{"formula": "chalcopyrite As2SiZn", "sg": "I-42d", "xc": "HSE06@PBE", "calculated VBM–CBM gap [eV]": 1.75, "measured": "band gap = 1.74 eV (chalcopyrite, 300 K)"}